Computed values

Crystal	Space group	System	Functional	Remark	Result
SiO2	-	silicon recoil atom, α-quartz structure, PKA coordinated by 4 O, 180-atom supercell, T = 0 K, recoil directed toward a bonded neighbor ~3° off that bond axis, 3° from the direction to a bonded atom and 109° from the c axis, impact parameter 0.1 Å to the O atom 1.6 Å ahead	r²SCAN molecular dynamics	this method missed its lab check in oxides; from the kinematics of one head-on collision with a free atom	E_min of Xe ions to transfer Ed (any surviving defect) 48.9 eV; electron beam energy threshold for any lasting displacement damage 284 keV
nitrogen-on-oxygen substitutional defect in InGaZnO4 (amorphous, low density, 5.24 g/cm³)	-	original site bonds O–Ga 1.83 Å, O–Zn 1.98 Å, O–In 2.05 Å, EF = E_CBM, chemical potentials from ½N2 and ½O2	DFT-r2SCAN	a learned potential made the glass; not checked against measurements, and a related check on crystals missed; one site in one model	E_form, charge state -1 3.89 eV
bare W(110) surface	-	reaction HfCp2Me2 → Hf(C5H5)2Me* + Me* (HfCp2Me2 = bis(cyclopentadienyl)dimethylhafnium) at a full inhibitor layer of bis(dimethylamino)dimethylsilane (bound by SiMe2(NMe2)2 → SiC4H12N* + C2H6N*; 1.3 per nm²), less one molecule per cell,, lateral cell area 1.48 nm², under 10 Pa of gas	transition-state theory on optB88-vdW//r²SCAN+rVV10	not checked against measurements; with estimated vibrations	log10 of the site-normalized forward reaction rate in s⁻¹ at 250 °C, treating the reaction as irreversible 4.1
amorphous In-Ga-Zn-O (In:Ga:Zn = 1:1:2)	-	O atom (bonded to 2 Ga and 1 Zn; 3.72 Å from the defect) (the lower in shift of 2 such) at interstitial H (charge +1; as a hydroxyl; nearest metals Zn at 2.4 Å, Zn at 2.6 Å, Zn at 2.9 Å, In at 2.9 Å and In at 3.4 Å)	DFT-r2SCAN	not checked against measurements; a learned potential made the glass; without the cell's charged background, about 0.2 eV higher per unit of positive charge; with the core hole its sign may differ	O 1s binding energy shift in the initial-state approximation, relative to the O mean in the pristine film -0.18 eV; O 1s binding energy shift in the initial-state approximation, relative to the same atom without the defect 0.18 eV
2H-WS2 (P63/mmc) substitutionally doped with phosphorus to 5.7×10²⁰ cm⁻³ (1.56% of the sulfur sites)	-	bulk layered compound, periodic impurities in the neutral charge state, lattice vectors from r2SCAN+rVV10 before doping, SOC off	TASK on r²SCAN+rVV10 geometries	not checked against measurements	band velocity at the Fermi surface normalized to the undoped band's (corrected for the dopant array's band folding) 0.95; spectral weight of the band crossing EF after unfolding 80 %; fraction of the band's weight on phosphorus at the Fermi surface 5.5 %; fraction of the band on the replaced host atom prior to doping, at the Fermi surface 0.5 %
the gas-phase dissociation MoCl4⁻ → MoCl3 + Cl⁻	-	-	ωB97M-V//ωB97X-D3(BJ)	not checked against measurements	ΔE_diss(0 K) 2.64 eV
polar o-phase of ZrO2 (Pca2₁)	-	(001)-oriented film, ε = +1% (biaxial), monodomain, x1 along the long cell axis, x3 along P referenced to fluorite	DFT-r2SCAN	not checked against measurements	elastic stiffness coefficient c11 (Voigt notation) 297 GPa; elastic stiffness coefficient c22 (Voigt notation) 376 GPa; elastic stiffness coefficient c33 (Voigt notation) 365 GPa; elastic stiffness coefficient c23 (Voigt notation) 116 GPa; elastic stiffness coefficient c13 (Voigt notation) 83 GPa; elastic stiffness coefficient c12 (Voigt notation) 102 GPa
monoclinic ZrHfO4	Pc	nearest-neighbor Si_Hf–F_O pair, ordered alloy, lowest-energy configuration for each charge state	DFT-r2SCAN	not checked against measurements	relaxation volume in charge state -1 with the Fermi level at the valence band maximum 7.1 Å^3; relaxation volume in charge state -1 with the Fermi level at the conduction band minimum 5.0 Å^3; dE_f/dε_∥ ((001) biaxial strain, tension positive, charge state -1, EF = E_VBM) -232 meV/%; rate of change of formation energy with axial tensile strain, stress applied along [100] only, charge -1, electron chemical potential at the valence band maximum -72 meV/%
reaction H2* → 2 H* on Ru(0001) precovered with 2.5 chd per nm²	-	1.59 nm² cell, chd: 1,3-cyclohexadiene	harmonic transition-state theory on RPBE//rev-vdW-DF2	-	log10 of the reverse rate coefficient in s⁻¹ per surface site at 300 °C, for unit coverages of the reacting species 7.8; log10 of the reactive sticking probability at 300 °C, assuming no blocking by the layer -2.0
Ni2Lu Laves phase	-	at the r2SCAN equilibrium geometry	DFT-HSE06	-	average Fermi velocity 5.45 ×10⁵ m/s
amorphous In-Ga-Zn-O (In:Ga:Zn = 4:1:1)	-	O atom (bonded to 1 In and 2 Zn at 1.92 to 2.04 Å), quenched sample no. 3, free of defects	HSE06 on r²SCAN geometries	such values missed their lab check; a learned potential made the glass; the sign means little, as η is near 1	¹⁷O quadrupolar coupling constant C_Q -4.24 MHz
O2 as a molecular interstitial in an amorphous oxide with cation composition Ga:Zn = 1:2	-	void-adjacent site where it sits as triplet O2 in charge state 0, neither O bonded to a metal, EF at the CBM, relative to O2 gas	DD-PBE0	a learned potential made the glass; not checked against measurements, and a related check on crystals missed; without dispersion; one site in one model; includes a lasting rearrangement of the glass	E_form, charge state -1 -0.93 eV; E_form, charge state -2 -1.91 eV
gas-phase dissociative ionization e⁻ + dmae → (CH3)2NCH2CHO⁺ + H + 2 e⁻	-	parent molecule: 2-dimethylaminoethoxyl radical	CCSD(T)//ωB97X-D3(BJ)	not checked against measurements	thermochemical reaction threshold ΔE(0 K) 8.64 eV
the reaction Ir(C2H4)* → Ir* + C2H4* on Ir(111) precovered with 9.7 Zn per nm²	-	1.03 nm² cell	harmonic transition-state theory on r²SCAN+rVV10//rev-vdW-DF2	the same calculation in rev-vdW-DF2 missed its lab check on clean surfaces' barriers; the surface itself rearranges; only an estimate, as no saddle converged	base-10 logarithm of the forward reaction rate constant in s⁻¹ at 200 °C -6.2; base-10 logarithm of the forward reaction rate constant in s⁻¹ at 300 °C -2.9; base-10 logarithm of the forward reaction rate constant in s⁻¹ at 400 °C -0.6; log10 of the reverse rate coefficient in s⁻¹ per surface site at 300 °C, for unit coverages of the reacting species 6.6
a-HfO2 (6.7 OH/nm²)	-	inhibitor layer of hexanethiol (bound by HexSH + OH* → C6H13S* + H2O), 1.19 nm² supercell, coverage of 0.8 molecules/nm²	r²SCAN+rVV10	one patch of a glass that a learned potential made	θ_vdW 0.36; maximum pinhole diameter 6.5 Å; mean thickness of the molecular layer, from the surface to each molecule's top atom 2.8 Å
anosovite-type Ta3N5	-	point defect Cl_i	DFT-HSE06	a lower state may be missing; this method missed its lab check	(+1/-1) transition level above the valence band 0.93 eV; (+1/-1) transition level below the conduction band 1.34 eV